crystal  symmetry  case  theory  remark  result
HfPt$_4$Se$_9$Te  P3m1  neutral V$_\text{Se}$ (site 6 of 9), supercell size: 45 atoms, reference: pure elements  HSE06+D3(BJ)  doubtful: it includes the strain energy of another functional's geometry  formation energy 2.59 eV
Sc$_6$PtSe$_2$  P$\bar{6}$2m  (10$\bar{1}$0) facet, t$_{film}$ = 12.9 Å  r2SCAN  -  density of states within about 0.2 eV of the Fermi level 0.992 states/eV per atom
MgS (magnesium sulfide)  P4$_2$/mnm  (101) facet, t$_{film}$ = 10.5 Å  PBEsol  -  ionization energy 6.31 eV
TaFe$_4$Zn  F$\bar{4}$3m  neutral V$_\text{Ta}$, supercell size: 24 atoms, reference: pure elements  PBEsol  -  formation energy 4.41 eV
ordered Hf$_{0.75}$Zr$_{0.25}$Se$_{0.25}$Te$_{1.75}$  -  2D sheet  r2SCAN  -  electron affinity 4.82 eV
Pb5S2I6  C2/m  sheet, 2 layers  vdW-DF-cx  -  hole mass (harmonic mean over directions) 0.887 m_e
Np$_2$NSb  R$\bar{3}$m  (11$\bar{2}$0) facet, t$_{film}$ = 8.3 Å  MACE-MPA-0 (machine-learned potential)  -  surface energy 1.01 J/m2
Zr$_3$TaSi$_2$  Fmm2  Nb$_\text{Ta}$, sublattice concentration 1/6  PBEsol  -  substitution energy -0.08 eV
Y2PtTe  -  (11-20) film, about 10 Å thick (on the ordered crystal's own axes)  r2SCAN  -  density of states within about 0.2 eV of the Fermi level 0.534 states/eV per atom
Y$_3$Pt$_2$Si$_3$  Cmcm  (110) facet, t$_{film}$ = 7.8 Å  PBEsol  -  work function 3.31 eV
A15 Nb3Pt  Pm-3n  Mo substituting for Pt, 1 in 8  r2SCAN  -  density of states within about 0.4 eV of the Fermi level 0.935 states/eV per atom
WGeAs  C2/m  -  r2SCAN  -  shortest distance between two atoms 2.427 Å
K$_2$YScTe$_4$  P2/m  -  LDA  -  calculated widest gap near the Fermi level 0.913 eV; calculated gap between filled and empty levels 0.913 eV
VMo$_2$S$_4$  P$\bar{1}$  Ta$_\text{V}$, sublattice concentration 1/4  r2SCAN  doubtful: it includes the strain energy of another functional's geometry  substitution energy 1.01 eV
Mn$_2$Co  I4$_1$/amd  -  MEAM (force field)  not the ground state  volume 11.7 Å³/atom
Sc2TiZnN  P4/mmm  -  r2SCAN  -  density of states within about 0.4 eV of the Fermi level 0.500 states/eV per atom